Simulation summary

crystal; space group; case; method; remark; result
Rh(CH3CH(CH2)CH3)F2 on Al/Rh-terminated RhAl(110); -; -; rev-vdW-DF2; -; "q_Bader(ads) -1.18 e; Δφ on adsorption at 1.01 nm² per adsorbate -0.35 eV; maximum harmonic vibrational wavenumber of the adsorbate 3011 cm-1"
Rh interstitial in a-SiO2; -; charge +1, Fermi level at mid-gap, mean over cells' lowest sites; r²SCAN; "not checked against measurements; a learned potential made the glass"; "solution energy with respect to elemental bulk Rh 3.62 eV; solution energy with a gas-phase Rh atom as reference -1.79 eV"
the gas-phase reaction SbEt2 → SbEt + Et; -; -; r2SCAN-D4//PBE0-D3(BJ); -; bond dissociation enthalpy, ΔH_298 189.6 kJ/mol
gaseous CH2OH; -; name: hydroxymethyl radical; B2GP-PLYP-D3(BJ)//ωB97X-D3(BJ); -; adiabatic ionization energy (AIE) 7.52 eV
cubic Ge (germanium); Fd-3m; in tension along [111], other stresses relaxed; r²SCAN; -; lowest phonon frequency at 15% tensile strain (small-supercell wavevectors, translational modes excluded, negative if imaginary) 2.13 THz
Ge-substituted ZrO2 with the tetragonal P42/nmc structure and an Ge cation fraction of 9.38%; -; stress-free, one quasi-random Zr29Ge3O64 cell; r²SCAN; "the same calculation in r2SCAN+rVV10 missed its lab check; the cell is held, and may deform if free"; "average low-frequency dielectric constant at constant strain 44.1; minimum principal value of the static relative permittivity tensor at fixed strain 18.6; middle principal static relative permittivity at fixed strain 50.5; largest eigenvalue of the static dielectric tensor at fixed strain 63.4"
H-terminated Si(100)-(2×1), one H per surface dimer atom; -; "reaction SiMe3(NMe2) → SiMe3* + NMe2* (opening one of the surface's Si-Si bonds; SiMe3(NMe2) = (dimethylamino)trimethylsilane), 1.18 nm² cell, gas at 10 Pa"; transition-state theory on ωB97M-V//r2SCAN+rVV10; "r2SCAN+rVV10 missed its lab check on sticking probabilities; with estimated vibrations"; log10 of the rate constant from the adsorbed state in s⁻¹ at 250 °C -9.8
α-alumina; -; C_Al-H_i associate, charge 0; r²SCAN; -; "3-atom average of the O net atomic charge (Bader) at 1.7 Å from the defect center -1.41 e; 3-atom average of the O net atomic charge (Bader) at 2.2 Å from the defect center -1.64 e; Bader partial charge q on one aluminum atom lying 2.7 Å from the defect center 2.52 e; 3-atom average of the Al net atomic charge (Bader) at 2.8 Å from the defect center 2.51 e; Bader partial charge q on one aluminum atom lying 3.2 Å from the defect center 2.51 e; 3-atom average of the O net atomic charge (Bader) at 3.4 Å from the defect center -1.67 e"
orthorhombic TiCu3; Pmmn; r2SCAN structure, axes a < c < b; r2SCAN + Boltzmann transport with a constant mean free path; "this method missed its lab check; the mean Hall coefficient's sign depends on the scattering that is assumed; so anisotropic that a polycrystal's value can lie far from the mean"; "ordinary low-field Hall coefficient R_H for B ∥ a at 295 K (negative for electrons) -0.113 ×10⁻¹⁰ m³/C; ordinary low-field Hall coefficient R_H for B ∥ b at 295 K (negative for electrons) 0.908 ×10⁻¹⁰ m³/C; 295 K low-field ordinary Hall coefficient (B along c, electrons negative, holes positive) 1.31 ×10⁻¹⁰ m³/C; ordinary Hall effect (OHE) coefficient averaged over orientations at 295 K (weak field, negative for electrons) 0.703 ×10⁻¹⁰ m³/C"
a-InGaZnO (In:Ga:Zn = 1:2:1); -; "Zn atom (bonded to 4 O; 3.41 Å from the defect) at interstitial H (charge -1; as H on metal; nearest metals Zn at 1.5 Å, Ga at 2.1 Å, In at 3.3 Å, Zn at 3.4 Å and Ga at 3.5 Å)"; r²SCAN; "such values missed their lab check; a learned potential made the glass; usually not the lowest form at this charge; includes a lasting rearrangement of the glass"; "zinc-67 quadrupolar coupling C_Q 28.2 MHz; EFG tensor asymmetry 0.54"
Si–N bond-breaking reaction between HF and Si(OH)3-N(SiH3)2 (silicon nitride in the cluster approximation) under aqueous conditions; -; 3 further explicit waters, etchant at 1 mol/L, associative path; ωB97M-V/SMD//B3LYP-D4; this method missed its lab check; "electronic energy ΔE of the prereaction complex referenced to the free reactants -36.5 kJ/mol; relative electronic energy of TS1 (Si–F formation and 2 H transfers, separated reactants taken as zero) -10.7 kJ/mol; relative electronic energy of the first intermediate (adduct, separated reactants = 0) -34.4 kJ/mol; ΔE(TS2, H transfer) relative to separated reactants -8.9 kJ/mol; electronic energy change on forming the second intermediate (an adduct) from the isolated reactants -60.8 kJ/mol; relative electronic energy of TS3 (Si-N scission, separated reactants set to zero) -57.1 kJ/mol"
third intermediate in the aqueous cleavage of the Ge-O bond of GeF3-OSiH3 (a cluster model of SiGe's oxide) by H3PO4; -; "3 further explicit waters, etchant at 1 mol/L, associative path; at this point: adduct"; B3LYP-D4/C-PCM; -; Ge-O bond distance (bond to the leaving group) 1.953 angstrom
orthorhombic TiSi2 (titanium disilicide); Fddd; isolated 2.34 nm thick (001) slab, with a the shortest axis and c the longest, 11 atomic layers; r²SCAN; this method missed its lab check on elements' work functions; work function Φ 3.59 eV
Mo on Se's site beside a vacancy of Se across the layer in free-standing monolayer 2H-MoSe2; -; -; rev-vdW-DF2; -; favoured charge state q for E_F in the middle of the gap 0.00 e
polar o-Hf0.5Zr0.5O2 with 3.12% of the cations replaced by Ca and 1.56% of the O sites left vacant as compensation; -; (001) film at -3% biaxial strain, one quasi-random Zr16Hf15CaO63 cell, single domain, axis 1 the long one and 3 along the polarization as counted from fluorite; GGA-PBEsol; "not checked against measurements; functionals disagree widely"; piezoelectric coefficient e33 -0.38 C/m2
an O vacancy with added H near the interface of amorphous HfO2 on amorphous InGaZnO4; -; 1.1 Å into the amorphous HfO2 from interface 1; HISS; "one site in one model; includes a wider rearrangement of the stack; not checked against measurements"; energy gain on capture of a free H atom (positive if bound) without change of the charge state +1 4.62 eV